We ran r²SCAN, against HSE06's band edges on a Ca atom occupying a La lattice site in La₆TeO₁₂ (No. 148) and found that its defect's donor level, below the conduction-band bottom is 3.51 eV, its defect's acceptor level, above the valence-band top is 1.09 eV and its defect's deepest level, from the nearer band edge is 1.09 eV.

We ran r²SCAN+rVV10, against HSE06's band edges on a N atom occupying an O lattice site in ZnAs₂O₄ (No. 14) and found that its defect's donor level, below the conduction-band bottom is 4.51 eV, its defect's acceptor level, above the valence-band top is 2.14 eV and its depth of N's deepest level is 2.14 eV.

We ran r²SCAN+rVV10, against HSE06's band edges on a Sb atom occupying a Se lattice site in SnMgSe₂ (No. 62) and found that its defect's donor level, below the conduction-band bottom is 1.82 eV, its Sb's acceptor level above the valence-band top is 0.78 eV and its defect's deepest level, from the nearer band edge is 0.78 eV.

We ran r²SCAN, against HSE06's band edges on interstitial H in SrCa2SnTe4 (I4/mmm) and found that its defect's donor level, below the conduction-band bottom is 0.67 eV, its defect's acceptor level, above the valence-band top is 0.63 eV, its defect's deepest level, from the nearer band edge is 0.63 eV and its formation energy of interstitial H⁺ at the valence-band top is 1.18 eV.

We ran r²SCAN, against HSE06's band edges on an As atom occupying a Se lattice site in SiSe₂ (No. 122) and found that its defect's donor level, below the conduction-band bottom is 2.87 eV, its defect's acceptor level, above the valence-band top is 1.63 eV, its defect's deepest level, from the nearer band edge is 1.63 eV, its peak energy of the acceptor's emission is 1.40 eV and its defect's classical barrier to capture is 1.35 eV.

When interstitial H in GaAlSb2 (I-42d) is calculated with r²SCAN, against HSE06's band edges, the defect's donor level, below the conduction-band bottom is 0.93 eV, the defect's acceptor level, above the valence-band top is 0.47 eV, the defect's deepest level, from the nearer band edge is 0.47 eV and the formation energy of interstitial H⁺ at the valence-band top is 1.44 eV.

We ran a hydrogen-like model (on r²SCAN's band mass) on a H interstitial in SnHgCuAgS₄ (No. 82) (remark: a hydrogen-like estimate) and found that its defect's donor level, below the conduction-band bottom is 0.00 eV and its defect's deepest level, from the nearer band edge is 0.00 eV.

We ran r²SCAN+rVV10, against HSE06's band edges on a Li atom occupying a Zn lattice site in Zn₂PbO₄ (No. 91) and found that its defect's donor level, below the conduction-band bottom is 1.24 eV, its defect's acceptor level, above the valence-band top is 0.71 eV and its defect's deepest level, from the nearer band edge is 0.71 eV.